crystal & symmetry & case & functional & remark & result & expt. \\
\hline
Mo4C3 & R3m & - & TM & doubtful: the average over energy may be far from the value at the Fermi level itself, and can even change the other way & electronic density of states near the Fermi level (within about 0.4 eV) 0.568 states/eV per atom & - \\
intermetallic Ti2CoIn(1 1 0) slab & C2/m, no. 12 & 9.0-Å-thick slab & WC & - & work function 2.83 eV & - \\
intermetallic La3Ag2NiGa3 & P-62m, no. 189 & - & r2SCAN meta-GGA & - & cell volume per atom 22.4 Å³ per atom & - \\
SrAsH & P21/m & (110) surface, 6.3 Å film & PET-OMat-S (machine-learned potential) & - & surface formation energy 0.28 J/m² & - \\
antimony(III) sulfide & P21/c, no. 14 & 2D form, 2L & HSE06+D3 & - & cleaving energy 0.25 J/m² & - \\
ordered Hf0.5Ti0.5S0.5Se1.5 & Pm, no. 6 & 2D form, number of layers: 1 & r2SCAN+D3(BJ) & - & cleaving energy 0.37 J/m² & - \\
Ir2Ni & Pnma & (001) surface, 7.9 Å film & r2SCAN meta-GGA & - & surface formation energy 2.61 J/m² & - \\
4H-metallic silver(11-20) slab & P63/mmc, no. 194 & 5.7-Å-thick slab & HSE06 hybrid DFT & doubtful: it includes the strain energy of another functional's geometry & surface formation energy 0.94 J/m² & Ag (Fm-3m): mean surface energy 1.12 J/m² (polycrystal) \\
intermetallic MgZr3(11-20) slab & R-3m, no. 166 & 12.7-Å-thick slab & optPBE-vdW & - & calculated energy band gap 0.00 eV & - \\
A15 Mo3Sn & Pm-3n & Mn substituting for Mo, 1 in 24 & HSE06 hybrid DFT & doubtful & net magnetic moment of the simulation cell (spin only) 3.159 μ_B & - \\
Li5CuO4 (lithium copper oxide) & C2/m, no. 12 & - & TASK & - & strong optical absorption onset E_onset at 10 μm⁻¹ 2.061 eV; R at 589 nm 25.31 %; real part of the complex refractive index at 589 nm 2.870; imaginary refractive index (589 nm) 0.627; real part of the complex refractive index at 193 nm 1.486; imaginary refractive index (193 nm) 0.031 & - \\
CaRu2C2 & I4/mmm & neutral Ca vacancy, 25-atom cell & r2SCAN meta-GGA & - & electronic density of states near the Fermi level (within about 0.4 eV) 0.407 states/eV per atom & - \\
Mg3MoO6 (magnesium molybdenum oxide) & R3, no. 146 & Au on the Mg site (site 2 of 3), dopant: Au, 4.76% & HSE06 hybrid DFT & doubtful & calculated widest gap in the density of states around E_F 1.145 eV & - \\
Sn5Ge3Si6 & P1, no. 1 & neutral Sn on the Si site (next to 2 Ge, 1 Si and 1 Sn), supercell size: 28 atoms, reference: pure elements & DFT (PBEsol) & - & E_f -0.01 eV & - \\
B4PAs2Sb(11-20) slab & R3m, no. 160 & 8.5-Å-thick slab & r2SCAN+rVV10 & - & EA 4.73 eV & - \\
pyrite-type platinic oxide(0 0 1) slab & - & 7.4-Å-thick slab & vdW-DF3-opt2 & - & work function 6.67 eV & - \\
GdNi2O4 (gadolinium nickel oxide) & I41/a, no. 88 & neutral Ni on the Gd site, supercell size: 28 atoms, reference: pure elements & r2SCAN meta-GGA & doubtful: it includes the strain energy of another functional's geometry & E_f 8.45 eV & - \\
ordered In0.75Al0.25As0.5Sb0.5 & P3m1, no. 156 & Ge on the Sb site (site 2 of 2), 1-in-8 replacement & r2SCAN meta-GGA & - & lattice constant a 4.351 angstrom; unit-cell edge length c 14.51 angstrom; mean dopant-site bond length (CN = 4) 2.592 angstrom; ΔV/V (per-atom volumes) -1.886 % & - \\
Sc6IrSb2 (scandium iridium antimonide) & P-62m, no. 189 & (10-10)-oriented surface, 13.2-Å-thick slab & HSE12 & - & electronic density of states near the Fermi level (within about 0.2 eV) 0.606 states/eV per atom & - \\
Mg2Nb2O7 (magnesium niobium oxide) & P-1, no. 2 & neutral Mg on the Nb site (6-fold site), supercell size: 44 atoms, reference: pure elements & HSE06 hybrid DFT & - & E_f 8.39 eV & - \\
Cs2K2TeSe & Imma & - & SOGGA11 & doubtful: it relaxed to a cell whose proportions differ from the given one's by over 8% & m_e* 0.40 m0 & - \\
ordered Ge0.5Si0.5O2(0 0 1) slab & P21/c, no. 14 & 7.0-Å-thick slab & HSE06@PBE & - & IP 8.45 eV & - \\
ZnVO3 (zinc vanadium oxide) & Cmcm, no. 63 & - & DFT (PBEsol) & - & ΔH_f -2.01 eV/atom & - \\
copper(II) tantalate(0 0 1) slab & P-1, no. 2 & 17.8-Å-thick slab & DFT (PBEsol) & not the ground state & net spin moment 0.11 μB per atom & - \\
Fr2AsCl5 & I4mm & neutral Fr vacancy, 32-atom cell, from the pure elements & HSE06 hybrid DFT & doubtful: it includes the strain energy of another functional's geometry & E_f 4.94 eV & - \\
Sc2Sb (scandium antimonide) & P4/nmm, no. 129 & (1 0 1)-oriented surface, 3.7-Å-thick slab & DFT-LDA & - & work function 2.58 eV & - \\
wurtzite zinc(II) sulfide & - & Ag on the Zn site, 1-in-18 replacement & r2SCAN meta-GGA & - & lattice constant a 3.812 angstrom; unit-cell edge length c 6.278 angstrom; mean dopant-site bond length (CN = 4) 2.477 angstrom; ΔV/V (per-atom volumes) 0.849 % & - \\
CrAlSe3 & P21/m & sheet, 2 layers & HISS & - & reciprocal of the direction-averaged inverse hole effective mass 0.413 m0; maximum local spin moment 3.181 μ_B & - \\
Bi2Ge3O9 & P63/m & Ru substituting for Ge, 1 in 6 & rVV10 & doubtful & calculated widest gap in the density of states around E_F 1.230 eV & - \\
intermetallic V4MnAl & P4/mmm, no. 123 & Zr on the vanadium site (next to 4 Al, 1 Mn and 9 V), 1-in-16 replacement & vdW-DF-cx & doubtful: it includes the strain energy of another functional's geometry & energy of substitution 0.45 eV & - \\
TiRuRhZn & P4mm & (110) surface, 6.5 Å film & r2SCAN meta-GGA & - & calculated energy band gap 0.00 eV & - \\
Cd2GeAs4 & Pnma, no. 62 & Bi on the As site (3-fold site), 1-in-16 replacement & HISS & doubtful: the k-points may have missed a band edge, or a crossing of bands & calculated widest gap in the density of states around E_F 0.898 eV; calculated energy gap between occupied and unoccupied states 0.898 eV & - \\